Computed values

r²SCAN predicts that KNbO8P2 in P21/c has a 2p orbital population per O atom (occupied states) of 5.0 and an oxygen 2p band centre (filled states only, valence band top at zero) of -2.44 eV. r²SCAN gives Pd2Pt6In in P42/mnm a 4d orbital population per Pd atom (occupied states) of 9.3, an occupied Pd 4d band center relative to the Fermi level of -2.81 eV, a 5d orbital population per Pt atom (occupied states) of 9.0, an occupied Pt 5d band center relative to the Fermi level of -3.15 eV, a 5s orbital population per In atom (occupied states) of 1.0 and an occupied In 5s band center relative to the Fermi level of -7.03 eV.